Simulation summary

PBE+D3(BJ) run on Ti4HfSe10 (P-3m1), under biaxial strain of -2.4% in the (0001) plane finished: (0001) out-of-plane strain = 1.151 %
DFT (PBEsol) run on Cs2SnBr3I3 (Fmm2) finished: calculated E_g (direct) = 0.266 eV; vs experiment: Cs2SnBr3I3 (cubic, Fm-3m): band gap 1.43 eV
DFT (r2SCAN) run on FeBiO3 (R3c), (0001)-plane biaxial strain: -1.5%, cell clamped out of plane (remark: not the ground state) finished: mean density of states in a window of roughly ±0.2 eV centred on E_F = 0.340 states/eV per atom, spin polarization P close to the Fermi level = -39.13 %, largest atomic spin magnetic moment = 3.597 μ_B; vs experiment: unstrained FeBiO3 (R3c): ordered moment 3.8 μB (for Fe, approximate)
BLYP run on TlMn2V (Fm-3m) (remark: doubtful) finished: mean density of states in a window of roughly ±0.2 eV centred on E_F = 0.739 states/eV per atom, Fermi-surface average of v_F = 3.025 10⁵ m/s, spin polarization P close to the Fermi level = -16.07 %, largest atomic spin magnetic moment = 3.254 μ_B
DFT (PBEsol) run on CaLiSb (P4/nmm), under biaxial strain of +3% in the (001) plane finished: mean atomic volume = 25.0 Å³/atom
DFT (LDA) run on SnSi3Ge4 (Amm2), -3% biaxial strain in the (010) plane, other dimensions held finished: E(ε) − E(0) = 25.26 meV per atom, average of the two in-plane principal stresses (tension taken as positive) = -6.254 GPa
DFT (LDA) run on BiSbO4 (Cmmm), +1.6% biaxial strain in the (001) plane, other dimensions held finished: reciprocal of the direction-averaged inverse hole effective mass = 0.695 m₀, E(ε) − E(0) = 7.271 meV per atom, average of the two in-plane principal stresses (tension taken as positive) = 4.906 GPa
PET-OMat-S (machine-learned potential) run on Mo3TiC4 (P3m1) finished: lowest zone-centre optic mode frequency (negative when imaginary) = 103.4 cm-1